Calculated properties

crystal; space group; theory; calculated band gap [eV]
Li2HgSiSe4; Fmm2; HISS; 2.6
Ta3Ru4Ti; I4/mmm; HSE; 0.0